DFT results

Compound & Symmetry & Case & Functional & Result \\
\hline
β-Ga$_2$O$_3$ & C2/m & bromine hopping between interstitial positions, q = +1 & DFT-HSE06 & migration barrier (along [0 1 0]) 0.20 eV \\
triclinic Pb$_2$B$_2$O$_5$ & P1 & europium incorporated on the lead sublattice, site 1a at 0.66 0.47 0.66 & DFT-HSE06 & transition level above valence band (+1/0) 1.70 eV; transition level below conduction band (+1/0) 2.06 eV \\